crystal & system & functional & remark & result \\
\hline
Pd_4 cluster on the bare WC(0001) surface with W as the outermost layer & unreacted with the surface & PBEsol & the same calculation in r2SCAN+rVV10 missed its lab check; a larger cell may hold a lower, longer shape & energy of the heaped or upright form less the flat-lying form 2.00 eV \\
reaction RhF6(g) + 3 H2O(g) → Rh(s) + 3/2 O2(g) + 6 HF(g) & - & r2SCAN+rVV10//rev-vdW-DF2 & this method missed its lab check, putting depositions too far uphill & electronic energy change of the reaction, ΔE 0.15 eV; ΔG$_{rxn}$ (200 °C, each gas at 1 bar) -2.36 eV; ΔG$_{rxn}$ (300 °C, each gas at 1 bar) -2.84 eV; ΔG$_{rxn}$ (400 °C, each gas at 1 bar) -3.32 eV \\
polar orthorhombic (Pca21) Hf0.5Zr0.5O2 with Sc on 6.25% of the cation sites and compensating vacancies on 1.56% of the O sites & (111) film at -3% biaxial strain, one quasi-random Hf15Zr15Sc2O63 cell, uniform polarization reversal through the tetragonal structure & LDA & the same calculation in r2SCAN+rVV10 missed its lab check; probably an upper bound; real films switch at far lower fields & intrinsic coercive field from the maximum slope of the switching path, forward 7.8 MV/cm; intrinsic coercive field from the maximum slope of the switching path, backward 9.2 MV/cm \\
hydroxylated monoclinic HfO2(-111), with 2.3 terminal OH and 2.3 bridging OH per nm² & surface Hf atom (bonded to 6 O, and to Br of the adsorbate; 1.6 Å below the adsorbate-free surface's top heavy atom; one of 3 alike) beside intact adsorbed HfBr4, coverage 0.76 per nm² & r2SCAN ΔSCF on r2SCAN+rVV10 geometries & its lab check passed, but had no case like this; at best metastable, as a reacted form is lower; a bond of the surface opens; less sure for a transition metal in a compound & Hf 4f7/2 CLS relative to the substrate component 0.13 eV; initial-state part of BE(Hf 4f7/2) − BE(substrate Hf 4f7/2) 0.17 eV; relaxation contribution to the Hf 4f7/2 chemical shift with respect to the substrate peak -0.04 eV \\